DFT results

We ran DFT (r2SCAN) on a selenium-for-oxygen substitution in antiperovskite SnCa₃O (space group Pm3̄m) (1 out of 7) and found that its ΔE_sub is 3.79 eV. We ran MACE-MPA-0 (machine-learned potential) on Nb substituting for Cu in L12 PdCu3 (space group Pm-3m) (1 in 24) and found that its ΔE_sub is 0.24 eV. When a bismuth-for-tin substitution in titanium tin platinum sulfide TiSn₂PtS₈ (space group P3̄m1) (1 out of 6) is calculated with HSE06+D3(BJ) (remark: doubtful: it includes the strain energy of another functional's geometry), the ΔE_sub is 1.96 eV. When a manganese-for-rhenium substitution in rhenium silver fluoride ReAgF₆ (space group R3̄) (1 out of 4) is calculated with DFT (PBEsol), the ΔE_sub is -1.13 eV.